First-principles data

revPBE predicts that a sheet of S6 Sn2 W1 has a computed energy band gap of 0.00 eV.
HSE06@PBE gives Bi1 O6 Pb2 Ta1 [Amm2] a computed energy band gap of 2.70 eV.
PBEsol gives Hf1 Nb1 O8 Ti2 [Pmmm] (biaxial ε_∥ = -3.6%, (001) plane) a computed energy band gap of 0.00 eV.
PBE0 gives Mg2 O8 Zr3 [P6_3mc] a computed energy band gap of 6.43 eV.